{"formula": "6-MnP4", "sg": "P-1", "case": "holes", "xc": "r²SCAN with spin–orbit coupling", "remark": "The undoped crystal's own electrons and holes change the coefficient by 10 μV/K or more up to 10¹⁸ per cm³ at 600 K and up to 10¹⁹ at 900 K, and the second set's often at heavier doping and lower temperature too. Those values hang on the gap, and on giving electrons and holes the same relaxation time. r2SCAN usually makes a gap too narrow. HSE06 gives these bands a gap of 1.61 eV", "600 K Seebeck coefficient when doped to 1e+18 carriers per cubic centimeter [μV/K]": 519, "600 K Seebeck coefficient when doped to 1e+19 carriers per cubic centimeter [μV/K]": 484, "600 K Seebeck coefficient when doped to 1e+20 carriers per cubic centimeter [μV/K]": 297, "600 K Seebeck coefficient when doped to 1e+21 carriers per cubic centimeter [μV/K]": 153}
{"formula": "Al2BiP", "sg": "I-42d", "xc": "r²SCAN and r²SCAN+rVV10", "static dielectric constant": 13}